crystal & symmetry & system & functional & remark & E_surf [J/m^2] \\
\hline
trigonal AuNiBi2 & P-3m1, No. 164 & (10-10) surface plane, 15.0 Å thick film & vdW-DF3-opt1 & doubtful: it includes the strain energy of another functional's geometry & 0.75 \\